Calculated properties

Task: estimate the PBEsol result for a Te_In center (site 2 of 2) in InSb-IV (Cmcm, #63) (1 in 12).
Answer: unit-cell edge length a 6.007 Å, lattice parameter b 6.176 Å, unit-cell edge length c 17.88 Å and relative variation of the volume per atom 1.351 %

Q: What does r²SCAN give for NbNiAl2 (P4/mmm, #123)?
A: The unit-cell edge length a is 2.860 Å, the unit-cell edge length c is 6.918 Å, the mass per unit volume is 6.031 g cm⁻³, the average nearest-neighbor distance ⟨dNN⟩ is 2.568 Å and the min. internuclear distance is 2.471 Å.

Task: estimate the r²SCAN result for BaSrPtO3 (C2/m).
Answer: unit-cell edge length a 13.58 Å, lattice parameter b 4.006 Å and unit-cell edge length c 7.555 Å

Task: estimate the PBEsol result for Ti8In (I4/mmm).
Answer: unit-cell edge length a 8.867 Å, unit-cell edge length c 3.908 Å, mass per unit volume 5.380 g cm⁻³, average nearest-neighbor distance ⟨dNN⟩ 2.804 Å and avg. distance from Ti to its 12 NNs 2.887 Å

Task: estimate the r²SCAN result for a Li_Sn center in cubic perovskite BaSnO3 (1 in 8).
Answer: unit-cell edge length a 4.146 Å, average distance from the dopant site to its 6 nearest neighbors 2.149 Å and relative variation of the volume per atom 1.109 %

Q: What does r²SCAN give for a Te_B center in Pt2B (P6_3/mmc, #194) (1 in 8)?
A: The unit-cell edge length a is 3.083 Å, the unit-cell edge length c is 10.09 Å, the average distance from the dopant site to its 6 nearest neighbors is 2.480 Å and the relative variation of the volume per atom is 8.192 %.

Task: estimate the r²SCAN result for Sc3Cu (Pnma, #62).
Answer: unit-cell edge length a 6.248 Å, lattice parameter b 8.808 Å, unit-cell edge length c 6.077 Å, mass per unit volume 3.941 g cm⁻³, average nearest-neighbor distance ⟨dNN⟩ 2.592 Å and min. internuclear distance 2.549 Å

Q: What does r²SCAN give for a Zr_Ti center (next to 12 Mn and 4 Ti) in Ti3Mn8Ga (P3m1, #156) (1 in 9)?
A: The unit-cell edge length a is 4.696 Å, the unit-cell edge length c is 7.749 Å, the average distance from the dopant site to its 16 nearest neighbors is 2.834 Å and the relative variation of the volume per atom is 1.203 %.